Computed values

At the scalar-relativistic Hartree-Fock level, a free pair of neutral strontium and tantalum atoms (lowest electronic state found, head-on collision, vs. center-of-mass energy) (remark: not checked against measurements) shows a classical turning point at 300 eV of 0.942 angstrom, a classical turning point at 1000 eV of 0.693 angstrom and a classical turning point at 3000 eV of 0.512 angstrom.

At the PBEsol ΔSCF on r2SCAN+rVV10 geometries level, a surface Al atom (bonded to 6 Ru and 4 Al, and to Cl of the adsorbate; level with the adsorbate-free surface's top heavy atom) beside adsorbed atomic Cl on clean RuAl(110) surface (coverage 1.00 × 10¹⁴ cm⁻²) (remark: its lab check passed, but had no case like this) shows an Al 2p3/2 binding energy shift relative to the substrate peak of 0.65 eV.